DFT results

KLi2AuO2 (I4mm), +0.5% uniaxial strain along [110]
functional: PBE
strain energy E_s: 0.095 meV atom⁻¹
uniaxial stress (tension positive): 0.405 GPa

NiCuSrAs₂ (I4̄m2), +2.25% biaxial strain in the (110) plane
functional: PBE
V/N: 19 Å³ per atom

VGaAg₂Te₄ (I4̄), +3% uniaxial strain along [001], other dimensions held
functional: LDA
average nearest-neighbor distance ⟨d_NN⟩: 2.637 Å
shortest center-to-vertex distance in the V coordination polyhedron: 2.596 Å
longest V–neighbour distance in the first coordination sphere: 2.596 Å

AlGaCu₂O₄ (C2/m), -0.5% biaxial strain in the (001) plane
functional: PBE
lattice parameter along the a axis: 11.55 Å
lattice parameter b: 2.930 Å
unit-cell parameter c: 5.133 Å
D_calc: 5.558 g/cm³
average nearest-neighbor distance ⟨d_NN⟩: 1.892 Å
shortest center-to-vertex distance in the Ga coordination polyhedron: 1.994 Å

BiCs₂SbTe₄ (C2/m)
functional: PET-MAD-S 1.6 (machine-learned potential)
formation energy per atom: -0.7 eV/atom

pyrochlore Y2Ge2O7 (Fd-3m), +1.2% uniaxial strain along [111]
functional: r²SCAN
strain energy E_s: 1.317 meV atom⁻¹
uniaxial stress (tension positive): 3.495 GPa

Hf₅CN₄ (R3̄m), -1.5% biaxial strain in the (0001) plane
functional: LDA
lattice parameter along the a axis: 3.131 Å
unit-cell parameter c: 39.28 Å
D_calc: 14.35 g/cm³
average nearest-neighbor distance ⟨d_NN⟩: 2.224 Å
shortest center-to-vertex distance in the C coordination polyhedron: 2.229 Å
longest C–neighbour distance in the first coordination sphere: 2.229 Å

ordered CsCl₀.₅Br₀.₅ (P4/mmm)
functional: PET-MAD-S 1.6 (machine-learned potential)
formation energy per atom: -2.2 eV/atom